Calculated properties

Compound  Case  Functional  Remark  Change in the electrostatic potential step (vacuum above minus below) [mV]  Switchable 2D polarization (half the magnitude of the change in the vertical dipole per area) [pC/m]
bilayer of WSiGeN4 (N-Ge-N-W-N-Si-N from the bottom) on WSi2N4 sliding from AbBcBbA BcCaCcB to AbBcBbA CaAbAaC stacking  sites labeled bottom to top, uppercase for anions and lowercase for cations, strained to the same lattice parameter  HSE06-D3(BJ) on r2SCAN+rVV10 geometries  not checked against measurements  -223.0  0.987
MgCl2 layer stacked antiparallel on GaS and sliding from the AbbA BaC to the AbbA CbA configuration  sites labeled bottom to top, uppercase for anions and lowercase for cations, strained to the same lattice parameter  HSE06-D3(BJ) on r2SCAN+rVV10 geometries  not checked against measurements  15.4  0.068